Calculated properties

1. In2Ga2Te2SeS, sheet: PBE+D3(BJ) (remark: doubtful: it includes the strain energy of another functional's geometry) ΔE_mix vs. isostructural 2D In₄Te₂SeS and 2D Ga₄Te₂SeS 7.483 meV atom⁻¹